{"compound": "a-Al₂O₃ with a surface OH coverage of 7.2 per nm²", "system": "MoCl5 adsorbed on a full inhibitor layer of phenylphosphonic acid (bound by PhPO3H2 + OH* → PC6H6O3* + H2O; 3.6 per nm²), 10 Pa gas pressure, 1.11 nm² cell", "method": "transition-state theory on optB88-vdW//r2SCAN+rVV10", "remark": "not checked against measurements; one patch of a glass that a learned potential made; the slab has a lower form; with estimated vibrations", "log₁₀ of the equilibrium fractional surface coverage of the undissociated molecule at 400 °C, reactions excluded": -5.8}
{"compound": "bare TiN(100)", "system": "reaction Y(MeCp)3 → Y(MeCp)2* + MeCp* (Y(MeCp)3 = tris(methylcyclopentadienyl)yttrium) at a full inhibitor layer of aniline (bound by aniline → C6H6N* + ½ H2; 4.5 per nm²), 1.78 nm² cell", "method": "optB88-vdW//r2SCAN+rVV10", "remark": "not checked against measurements; a surface atom is drawn up, over an unknown barrier; from a constrained structure, not a true saddle; its electronic state is in doubt", "TS energy relative to separated reactants [eV]": 4.62, "activation barrier from the adsorbed state [eV]": 5.38, "shift of the transition-state energy by the inhibitor, inhibited less uninhibited surface, each at its best site [eV]": 5.32}
{"compound": "a-Si₃N₄ with 4.3 NH₂/nm² and 4.3 NH/nm²", "system": "tetrakis(dimethylamido)hafnium adsorbed on a full inhibitor layer of octylphosphonic acid (bound by OctPO3H2 + NH2* → PC8H18O3* + NH3; 4.3 per nm²), less one molecule per cell,, 10 Pa gas pressure, 1.16 nm² cell", "method": "transition-state theory on r2SCAN+rVV10", "remark": "not checked against measurements; one patch of a glass that a learned potential made; the reference layer relaxed to a lower form; the slab has a lower form; with estimated vibrations", "log₁₀ of the equilibrium fractional surface coverage of the undissociated molecule at 250 °C, reactions excluded": -9.7}
{"compound": "clean W(110) surface", "system": "MoF6 adsorbed on a full inhibitor layer of aniline (bound by aniline → C6H6N* + ½ H2; 2.7 per nm²), slab cell with a surface area of 1.48 nm²", "method": "transition-state theory on r2SCAN+rVV10", "remark": "not checked against measurements; with estimated vibrations", "Arrhenius E_des for intact molecular desorption at 400 °C [eV]": 2.43, "log10 of the prefactor of molecular desorption in s⁻¹ at 400 °C": 16.6, "lg(k_des/s⁻¹), molecular desorption, T = 250 °C": -6.8, "lg(k_des/s⁻¹), molecular desorption, T = 400 °C": -1.6, "lg(k_des/s⁻¹), molecular desorption, T = 550 °C": 1.7}
{"compound": "amorphous WO₃ with 4.1 OH·nm⁻² representing the native oxide on tungsten, following the surface reaction O-H* + MoCl₅ → O-MoCl₄* + HCl", "system": "H2 adsorbed, slab cell with a surface area of 1.46 nm²", "method": "transition-state theory on optB88-vdW//r2SCAN+rVV10", "remark": "not checked against measurements; one patch of a glass that a learned potential made; the precursor's own reaction is doubtful", "lg(k_des/s⁻¹), molecular desorption, T = 150 °C": 11.9, "lg(k_des/s⁻¹), molecular desorption, T = 250 °C": 11.8, "lg(k_des/s⁻¹), molecular desorption, T = 350 °C": 11.7, "lg(k_des/s⁻¹), molecular desorption, T = 450 °C": 11.6}
{"compound": "amorphous MoO₃ with 4.1 OH/nm² (model of the native oxide on Mo)", "system": "reaction [C5H4N]H* + MoO2Cl2 → [C5H4N]MoO2Cl* + HCl at a full inhibitor layer of pyridine (bound by pyridine → C5H4N* + H*; 2.0 per nm²), slab cell with a surface area of 1.46 nm²", "method": "HSE06-D3(BJ)//r2SCAN+rVV10", "remark": "not checked against measurements; a structure isn't fully relaxed; from a constrained structure, not a true saddle; its electronic state is in doubt; one patch of a glass that a learned potential made", "activation barrier from the adsorbed state [eV]": 1.28}
{"compound": "clean Rh(111) surface", "system": "reaction [C6H5N]H* + Ru(EtCp)2 → [C6H5N]Ru(EtCp)* + EtCpH (Ru(EtCp)2 = bis(ethylcyclopentadienyl)ruthenium) at a full inhibitor layer of aniline (bound by aniline → C6H6N* + ½ H2; 3.0 per nm²), less one molecule per cell,, slab cell with a surface area of 0.99 nm²", "method": "r2SCAN+rVV10", "remark": "an unconfirmed saddle; r2SCAN+rVV10's magnetism here may be an artefact", "partial charge of the reacting N atom at the transition state from Bader analysis [e]": -1.21, "partial charge of the reacting H atom at the transition state from Bader analysis [e]": 0.23, "partial charge of the reacting Ru atom at the transition state from Bader analysis [e]": 0.85, "partial charge of the reacting C atom at the transition state from Bader analysis [e]": -0.09}
{"compound": "Si(100)-(2×1), with one H on each dimer atom, carrying the product of Si-H* + Ru(C6H6)(chd) → Si-Ru(C6H6)(chd·H)*", "system": "H2 adsorbed, 10 Pa gas pressure, 1.18 nm² cell", "method": "transition-state theory on rev-vdW-DF2//r2SCAN+rVV10", "remark": "not checked against measurements", "log₁₀ of the equilibrium fractional surface coverage of the undissociated molecule at 250 °C, reactions excluded": -7.2}
{"compound": "clean Mo(110) surface", "system": "(tert-butylimido)tris(dimethylamido)tantalum adsorbed on a full inhibitor layer of butanethiol (bound by BuSH → C4H9S* + ½ H2; 5.9 per nm²), less one molecule per cell,, slab cell with a surface area of 1.54 nm²", "method": "rev-vdW-DF2//r2SCAN+rVV10", "remark": "not checked against measurements; its electronic state is in doubt", "ΔE_ads for the molecularly adsorbed state (negative = stable) [eV]": -0.63}
{"compound": "clean Pt(111) surface", "system": "reaction HfCl4 → HfCl3* + Cl* at a full inhibitor layer of butylphosphonic acid (bound by BuPO3H2 → PC4H10O3* + ½ H2; 4.8 per nm²), 10 Pa gas pressure, 1.67 nm² cell", "method": "transition-state theory on r2SCAN+rVV10", "remark": "not checked against measurements; from a constrained structure, not a true saddle; the final products' energy is unknown; the inhibitors move aside, over an unknown barrier; with estimated vibrations", "log₁₀ of the net reaction rate per surface site (s⁻¹) at 150 °C, side reactions ignored": -13.7, "log₁₀ of the net reaction rate per surface site (s⁻¹) at 250 °C, side reactions ignored": -11.1, "log₁₀ of the net reaction rate per surface site (s⁻¹) at 350 °C, side reactions ignored": -9.3}
{"compound": "a-HfO₂ with a surface OH coverage of 6.7 per nm²", "system": "SiCl4 adsorbed, slab cell with a surface area of 1.19 nm²", "method": "transition-state theory on ωB97M-V//r2SCAN+rVV10", "remark": "not checked against measurements; one patch of a glass that a learned potential made", "Arrhenius E_des for intact molecular desorption at 250 °C [eV]": 1.41, "lg(k_des/s⁻¹), molecular desorption, T = 150 °C": 1.4, "lg(k_des/s⁻¹), molecular desorption, T = 250 °C": 4.6, "lg(k_des/s⁻¹), molecular desorption, T = 350 °C": 6.8, "lg(k_des/s⁻¹), molecular desorption, T = 450 °C": 8.3}
{"compound": "clean Ru(0001) surface", "system": "reaction [C5H6O2]H* + CoCp2 → [C5H6O2]Co(C5H5)* + CpH (CoCp2 = bis(cyclopentadienyl)cobalt) at a full inhibitor layer of acetylacetone (enol) (bound by Hacac → C5H7O2* + ½ H2; 2.5 per nm²), 10 Pa gas pressure, 1.57 nm² cell", "method": "transition-state theory on optB88-vdW//r2SCAN+rVV10", "remark": "not checked against measurements; with estimated vibrations", "log₁₀ of the net reaction rate per surface site (s⁻¹) at 150 °C, side reactions ignored": -11.8, "log₁₀ of the net reaction rate per surface site (s⁻¹) at 250 °C, side reactions ignored": -9.6, "log₁₀ of the net reaction rate per surface site (s⁻¹) at 350 °C, side reactions ignored": -8.1}
{"compound": "clean C54-TiSi₂(001)", "system": "reaction [C2H5O]* + MoCl5 → Cl* + [C2H5O]MoCl4 at a full inhibitor layer of ethanol (bound by EtOH → C2H5O* + H*; 5.1 per nm²), slab cell with a surface area of 1.57 nm²", "method": "rev-vdW-DF2//r2SCAN+rVV10", "remark": "not checked against measurements; an unconfirmed saddle; the slab has a lower form", "TS energy relative to separated reactants [eV]": -0.43}
{"compound": "model ruthenium native oxide, disordered RuO₂ on Ru(0001), OH density 3.8 per nm²", "system": "reaction [C4H9S]* + Ru(EtCp)2 → EtCp* + [C4H9S]Ru(EtCp) (Ru(EtCp)2 = bis(ethylcyclopentadienyl)ruthenium) at a full inhibitor layer of butanethiol (bound by BuSH + OH* → C4H9S* + H2O; 3.8 per nm²), less one molecule per cell,, 10 Pa gas pressure, 1.57 nm² cell", "method": "transition-state theory on rev-vdW-DF2//r2SCAN+rVV10", "remark": "not checked against measurements; from a constrained structure, not a true saddle; its electronic state is in doubt; one patch of a glass that a learned potential made; the reference layer relaxed to a lower form; with estimated vibrations", "log₁₀ of the net reaction rate per surface site (s⁻¹) at 150 °C, side reactions ignored": -32.8, "log₁₀ of the net reaction rate per surface site (s⁻¹) at 250 °C, side reactions ignored": -25.7, "log₁₀ of the net reaction rate per surface site (s⁻¹) at 350 °C, side reactions ignored": -20.9}
{"compound": "pristine cubic TaN(100), distorted", "system": "reaction Mo(cht)(CO)3 → C10H7MoO3* + H* (by C-H scission, on the surface's metal atoms; Mo(cht)(CO)3 = tricarbonyl(cycloheptatriene)molybdenum), 10 Pa gas pressure, 1.54 nm² cell", "method": "transition-state theory on optB88-vdW//r2SCAN+rVV10", "remark": "r2SCAN+rVV10 missed its lab check on sticking probabilities; a structure isn't fully relaxed; its electronic state is in doubt; the ideal slab's distortion is peculiar to this cell", "log10 of the reverse rate constant in s⁻¹ at 250 °C": 3.6, "log10 γ (γ = reaction probability per collision) at 250 °C": 0.0}
{"compound": "bare Cu(100)", "system": "reaction Hf(NMe2)4 → C8H23HfN4* + H* (by C-H scission; Hf(NMe2)4 = tetrakis(dimethylamido)hafnium) at a full inhibitor layer of aniline (bound by aniline → C6H6N* + ½ H2; 3.9 per nm²), less one molecule per cell,, 1.01 nm² cell", "method": "optB88-vdW//r2SCAN+rVV10", "remark": "not checked against measurements; a product has no bond to the surface, and might desorb; the inhibitors move aside, over an unknown barrier", "reaction energy from the separated reactants to the adsorbed products [eV]": -0.40}
{"compound": "a-SiO₂ with a surface OH coverage of 4.1 per nm²", "system": "reaction O-H* + MoO2Cl2 → O-MoO2Cl* + HCl at a full inhibitor layer of octylphosphonic acid (bound by OctPO3H2 + OH* → PC8H18O3* + H2O; 4.1 per nm²), less one molecule per cell,, 10 Pa gas pressure, 1.45 nm² cell", "method": "transition-state theory on HSE06-D3(BJ)//r2SCAN+rVV10", "remark": "not checked against measurements; from a constrained structure, not a true saddle; one patch of a glass that a learned potential made; the reference layer relaxed to a lower form; the slab has a lower form; the top may be a constrained point on the way into the layer; with estimated vibrations", "log10 of the surface reaction rate constant relative to the adsorbed state, k in s⁻¹, T = 400 °C": 10.6, "log10 of the reverse rate constant in s⁻¹ at 400 °C": 11.2, "log10 γ (γ = reaction probability per collision) at 400 °C": -3.4}
{"compound": "NH₂/OH/NH-terminated amorphous Si₂N₂O (1.7, 3.4 and 3.4 groups/nm², respectively)", "system": "tetrakis(dimethylamido)hafnium adsorbed on a full inhibitor layer of (dimethylamino)trimethylsilane (bound by SiMe3(NMe2) + H* → SiC3H9* + C2H7N; 2.5 per nm²), slab cell with a surface area of 1.18 nm²", "method": "HSE06-D3(BJ)//r2SCAN+rVV10", "remark": "not checked against measurements; one patch of a glass that a learned potential made; the slab has a lower form", "ΔE_ads for the molecularly adsorbed state (negative = stable) [eV]": -0.71}
{"compound": "(0001) surface of wurtzite CoO bearing 5.7 bridging OH groups per square nanometre, representing cobalt native oxide", "system": "tetrakis(dimethylamido)hafnium adsorbed on a full inhibitor layer of 3-hexyne (bound by hexyne + H* → C6H11*; 2.8 per nm²), 10 Pa gas pressure, 1.40 nm² cell", "method": "transition-state theory on r2SCAN+rVV10", "remark": "not checked against measurements; with estimated vibrations", "log₁₀ of the equilibrium fractional surface coverage of the undissociated molecule at 250 °C, reactions excluded": -10.2}
{"compound": "hydroxylated (0001) face of hexagonal wurtzite ZnO with OH in bridging positions at 5.6 groups per nm²", "system": "tetrakis(dimethylamido)hafnium adsorbed on a full inhibitor layer of butanethiol (bound by BuSH + OH* → C4H9S* + H2O; 5.5 per nm²), less one molecule per cell,, slab cell with a surface area of 1.44 nm²", "method": "r2SCAN+rVV10", "remark": "the polar slab has an unscreened field", "smallest adsorbate–inhibitor H–H separation [angstrom]": 2.16, "z(Hf, precursor) − z(top heavy atom, undisturbed layer) [angstrom]": 2.6, "net Bader charge of the adsorbed molecule [e]": 0.03}
{"compound": "monoclinic ZrO₂(1̄11), hydroxylated (4.5 bridging OH per nm²)", "system": "(1,3-cyclohexadiene)(p-cymene)ruthenium adsorbed, 10 Pa gas pressure, 1.33 nm² cell", "method": "transition-state theory on r2SCAN+rVV10", "remark": "not checked against measurements", "log₁₀ of the equilibrium fractional surface coverage of the undissociated molecule at 250 °C, reactions excluded": -4.2}
{"compound": "clean Co(0001) surface", "system": "reaction CoCp(CO)2 → Co(CO)2* + C5H5* (CoCp(CO)2 = dicarbonyl(cyclopentadienyl)cobalt) at a full inhibitor layer of aniline (bound by aniline → C6H6N* + ½ H2; 2.0 per nm²), less one molecule per cell,, slab cell with a surface area of 1.47 nm²", "method": "r2SCAN+rVV10", "remark": "not checked against measurements; from a constrained structure, not a true saddle; other bonds change too", "TS energy relative to separated reactants [eV]": -1.48, "activation barrier from the adsorbed state [eV]": 1.25, "shift of the transition-state energy by the inhibitor, inhibited less uninhibited surface, each at its best site [eV]": 1.21}